Simulation summary

[hybrid DFT (HSE06)] LiGeN2 in Pna21: net magnetic moment μ = 0.25 Bohr magnetons per atom
[r2SCAN+rVV10] rhombohedral Sr2BN2Cl in #166: net magnetic moment μ = 0.00 Bohr magnetons per atom
[DFT-PBE] orthorhombic LaYB8 (lanthanum yttrium boride) in #65: net magnetic moment μ = 0.00 Bohr magnetons per atom
[HSEsol] anti-La2O3-type Mg3Sb2: net magnetic moment μ = 0.00 Bohr magnetons per atom
[DFT (r2SCAN)] tetragonal KZn4Sb3 (potassium zinc antimonide) in #123: net magnetic moment μ = 0.00 Bohr magnetons per atom
[r2SCAN+U] SrCaFe2O5 in Cm: net magnetic moment μ = 0.00 Bohr magnetons per atom
[DFT-PBE] orthorhombic SiB4N5 in #44: net magnetic moment μ = 0.00 Bohr magnetons per atom
[r2SCAN+rVV10] Cs3TiS4 in Pmm2: net magnetic moment μ = 0.00 Bohr magnetons per atom
[DFT (r2SCAN)] hexagonal Fe3Mn3SiP2 in #174: net magnetic moment μ = 1.50 Bohr magnetons per atom
[r2SCAN+rVV10] monoclinic FeSeCl8 in #8: net magnetic moment μ = 0.00 Bohr magnetons per atom
[r2SCAN+rVV10] Y2Ni2I in P63/mmc (remark: the magnetic order is undecided): net magnetic moment μ = 0.03 Bohr magnetons per atom
[DFT (r2SCAN)] NaMn2SnS6 in C2/m (remark: the magnetic order is undecided): net magnetic moment μ = 0.00 Bohr magnetons per atom